First-principles data

Calculations on a neutral Sc vacancy in Y2ScAs2 (P4/mbm) (30-atom cell) with DFT-r2SCAN yield an electronic density of states near the Fermi level (within about 0.4 eV) of 0.621 states/eV per atom. With OFR2, we obtain for Ta$_{3}$V intermetallic (Fm$\bar{3}$m) an electronic density of states near the Fermi level (within about 0.2 eV) of 1.531 states/eV per atom and an average electron speed at the Fermi level of 4.568 10⁵ m/s. Calculations on selenium replacing sulfur ($\mathrm{Se_{S}}$) (next to 4 Zn) in magnesium zinc sulfide (MgZn$_{2}$S$_{3}$) (P31m) (sublattice concentration 1/18) with DFT-r2SCAN yield a calculated maximum gap around the Fermi energy of 2.956 eV and a calculated HOMO-LUMO energy gap ΔE$_{HL}$ of 2.956 eV. Calculations on scandium hafnium nitride (Sc$_{2}$HfN$_{3}$) (P$\bar{3}$m1) with WC yield an electronic density of states near the Fermi level (within about 0.4 eV) of 0.180 states/eV per atom. With DFT-HSE06, we obtain for ordered Ga$_{2.5}$Al$_{0.5}$NP$_{2}$ (Cm) a calculated maximum gap around the Fermi energy of 1.154 eV and a calculated HOMO-LUMO energy gap ΔE$_{HL}$ of 1.154 eV. With DFT-HSE06, we obtain for the (001) surface plane of lanthanum gallium nitride (La$_{2}$GaN$_{3}$) (C2/c) (17.8 Å thick film) a calculated minimum direct band gap of 2.556 eV. With WC, we obtain for MnIrPt$_{2}$ intermetallic (P4/mmm) an electronic density of states near the Fermi level (within about 0.4 eV) of 0.907 states/eV per atom and a maximum atom-resolved spin moment of 3.469 μB. With SevenNet-0 (machine-learned potential), we obtain for a neutral fluorine interstitial defect ($\mathrm{F_{i}}$) in ordered GaAs$_{0.6}$Sb$_{0.4}$ (Cm) (30-atom supercell, elemental reference states) an energy of formation of -2.07 eV.